Calculated properties

the gas-phase ion-pair formation e⁻ + TiCl4(NMe3) → TiCl4⁻ + NMe3⁺ + e⁻ by r²SCAN-D4//ωB97X-D3(BJ) (remark: not checked against measurements) -> thermochemical threshold energy at 0 K 5.68 eV
yttrium and titanium co-doped monoclinic Hf0.5Zr0.5O2 (P21/c) on 12.5% and 6.25% of cation sites respectively, with 3.12% of O sites vacant for charge compensation, unstressed, disorder represented by a single Hf13Zr13Y4Ti2O62 quasirandom cell by HSE06 (remark: not checked against measurements) -> mean optical permittivity 4.29
amorphous Ga2O3 (a-Ga2O3), O atom (bonded to 4 Ga; to 3 Ga without the defect; 3.08 Å from the defect) at an O vacancy (charge 0; the missing O was bonded to 4 Ga; nearest metals Ga at 1.4 Å, Ga at 2.0 Å, Ga at 2.1 Å, Ga at 2.2 Å and Ga at 3.4 Å) by r²SCAN (remark: such values missed their lab check; a learned potential made the glass) -> quadrupole coupling C_Q of ¹⁷O 4.00 MHz, field-gradient asymmetry η 0.23
HfSiO4 (hafnium silicate) [I4_1/amd], missing Si atom, net magnetization 2 μB (q = -2), 1 μB (q = -3) by HSE06 (remark: one charge is never the lowest (negative U); the spin is unsure; such values missed their lab check) -> emission width at 0 K (hole capture at charge -3) 0.48 eV
the gas-phase dissociative ionization e⁻ + SiH(OH)3 → Si(OH)3 + H⁺ + 2 e⁻ by B2GP-PLYP-D3(BJ)//ωB97X-D3(BJ) (remark: not checked against measurements) -> thermochemical threshold energy at 0 K 17.62 eV
PdBi [Cmc2_1], relaxed using the r2SCAN functional, b the shortest axis and c the longest by LAK -> product ρλ of resistivity and mean free path (constant mean free path, along a) 14.5 ×10⁻¹⁶ Ω m², product ρλ of resistivity and mean free path (constant mean free path, along b) 14.2 ×10⁻¹⁶ Ω m², product ρλ of resistivity and mean free path (constant mean free path, along c) 15.7 ×10⁻¹⁶ Ω m², product ρλ of resistivity and mean free path (constant mean free path, from the conductivity's mean over directions) 14.8 ×10⁻¹⁶ Ω m²
gaseous LaF by PBE0-D3(BJ) -> energy of the triplet relative to the singlet 1.7 kJ/mol
pyridine adsorbed on fluorinated monoclinic HfO2(-111), with 18.3 F per nm², coverage 0.76 per nm², intact by r²SCAN+rVV10 (remark: not checked against measurements; the surface is metastable, as it has a lower form; a bond of the surface opens) -> adsorption energy (negative if bound) -1.45 eV
aqueous conversion of [LaF3(OH)(H2O)3]⁻ (capped octahedral, singlet) to [LaF3(OH)(H2O)3]⁻ (capped trigonal prismatic, singlet) by ωB97M-V/SMD//B3LYP-D4 with 12 explicit outer waters and a learned potential's vibrations (remark: not checked against measurements; unsure by about 10 kJ/mol) -> standard Gibbs energy change at 25 °C 5.0 kJ/mol
hydrogenated a-SiCN containing 21 atom % H (Si46N32C26H28 supercell), reaction Si-H + NH3 → Si-NH2 + H2 of one molecule with one Si-H bond, at one 1.49 Å Si–H bond selected for a low transition-state energy, attacked Si coordinated by 1 H and 3 N, leaving H by 1 Si by r²SCAN on r²SCAN+rVV10 geometries (remark: not checked against measurements; the glass is a bond-switching model; this glass's gap and easiest reactions may be those of defects) -> energy of the molecule beside the bond before it reacts (relative to the free gas and the empty glass) -0.25 eV
gaseous (2,4-dimethylpentadienyl)(ethylcyclopentadienyl)ruthenium (Ru(EtCp)(dmpd)), C atom (bonded to H, 2 C and Ru; C-C 1.43 Å, C-Ru 2.22 Å; one of 2 alike), isolated molecule by RPBE ΔSCF on r²SCAN+rVV10 geometries (remark: its lab check passed, but lacked some of these elements) -> core-level C 1s binding energy (from the vacuum level, calibrated to one measured line) 289.72 eV, core-level C 1s binding-energy shift (relative to C bonded to 4 H in gaseous CH4) -1.12 eV
native oxide of molybdenum, modeled as amorphous MoO3 with 4.1 OH per nm², reaction Hf(OiPr)4 → Hf(OiPr)3* + OiPr* (Hf(OiPr)4 = tetraisopropoxohafnium), in-plane cell area 1.46 nm² by rev-vdW-DF2//r²SCAN+rVV10 (remark: r2SCAN+rVV10 missed its lab check on barriers; from a constrained structure, not a true saddle; one patch of a glass that a learned potential made) -> transition-state energy (relative to the separated reactants) -1.39 eV